Computed values

transition-state theory on optB88-vdW//r²SCAN+rVV10 gives the reaction [O]* + Mo(CO)6 → [O]Mo(CO)5* + CO at a full inhibitor layer of pivalic acid (bound by tBuCOOH → C5H9O* + O* + ½ H2; 2.6 per nm²) on Mo(110) (clean surface) (1.54 nm² cell, gas at 10 Pa) (remark: not checked against measurements; no saddle was found; the product can fall back, so it assumes a further step that takes 1 s; the products lie above the transition state; with estimated vibrations) a log10 of the site-normalized net reaction rate in s⁻¹ at 150 °C, with competing channels neglected of -22.2, a log10 of the site-normalized net reaction rate in s⁻¹ at 250 °C, with competing channels neglected of -17.5 and a log10 of the site-normalized net reaction rate in s⁻¹ at 350 °C, with competing channels neglected of -14.3.

transition-state theory on optB88-vdW//r²SCAN+rVV10 gives the reaction [C5H7O2]* + Mo(NtBu)2(NMe2)2 → NMe2* + [C5H7O2]Mo(NtBu)2(NMe2) (Mo(NtBu)2(NMe2)2 = bis(tert-butylimido)bis(dimethylamido)molybdenum) at a full inhibitor layer of acetylacetone (enol) (bound by Hacac + NH2* → C5H7O2* + NH3; 3.4 per nm²), less one molecule per cell, on amorphous Si3N4 surface with 4.3 NH2 nm⁻² and 4.3 NH nm⁻² (1.16 nm² cell, gas at 10 Pa) (remark: not checked against measurements; crowded by its periodic images; from a constrained structure, not a true saddle; its edge-sharing tetrahedra may be unusually reactive; one patch of a glass that a learned potential made; the final products' energy is unknown; the slab has a lower form; with estimated vibrations) a log10 of the site-normalized net reaction rate in s⁻¹ at 150 °C, with competing channels neglected of -44.6, a log10 of the site-normalized net reaction rate in s⁻¹ at 250 °C, with competing channels neglected of -37.1 and a log10 of the site-normalized net reaction rate in s⁻¹ at 350 °C, with competing channels neglected of -31.9.